1. low-cristobalite SiO₂(101) with 4.9 single silanol groups per square nanometre, reaction O-AlMe(OiPr)* + NH3 → O-Al(NH2)(OiPr)* + CH4 (co-reactant's ligand exchange; following O-H* + AlMe2(OiPr) → O-AlMe(OiPr)* + CH4; the grafted Al is bonded to one O and one OH of the surface), 1.63 nm² surface cell: RPBE//r²SCAN+rVV10 (remark: not checked against measurements) reactant adsorption energy (negative if bound) -0.68 eV, net reaction energy including product desorption, from separated reactants to separated products -0.67 eV, overall reaction energy at the best site found, separated reactants to separated products -0.73 eV, reaction energy from separated reactants to adsorbed products, before desorption -0.56 eV, desorption energy E_des (gaseous product) -0.11 eV
2. H-terminated Si(100)-(2×1), one H per dimer atom, etch step (*Si)2Si(OH)2 + H2O(g) → (*Si)Si(OH)3 + *SiH (H2O breaking the Si-Si back bond; once the site has reacted with 1 H2O), 1.18 nm² surface cell: RPBE//r²SCAN+rVV10 (remark: not checked against measurements) reactant adsorption energy before reaction (negative means binding) -0.19 eV, reaction energy from the separated reactants to the product -0.30 eV